{"formula": "bare cubic TaN(100), distorted", "case": "surface Ta atom (bonded to 5 N, and to 2 C of the adsorbate; 0.6 Å below the adsorbate-free surface's top heavy atom) beside intact adsorbed MgCp2, coverage 0.65 per nm²", "xc": "RPBE ΔSCF on r²SCAN+rVV10 geometries", "remark": "its lab check passed, but had no case like this; the thin slab distorts; the surface is metastable, as it has a lower form; partly dissociated, with a bond stretched by over 18%; the slab is probably too thin, so it may be 0.4 eV off", "Ta 4f7/2 BE shift from the substrate signal [eV]": -0.13}